At the r²SCAN+D3(BJ) level, Ta3MoS7Se (space group P3m1) shows an E_f of -1.16 eV atom⁻¹.
According to PBE, LiBiI₄ (space group Imma) ((001) plane strained biaxially by +1%) (remark: doubtful) has an orientationally averaged effective hole mass (harmonic average) of 1.751 m₀.